First-principles data

| Crystal | Case | Method | Shortest bond from adsorbate N to surface Ru [Å] | N-H bond length within the adsorbate [Å] |
|---|---|---|---|---|
| NH3 adsorbed on Ru(0001) precovered with 5.9 C2H5 per nm² | 1.02 nm² cell | rev-vdW-DF2 | 2.21 | 1.02 |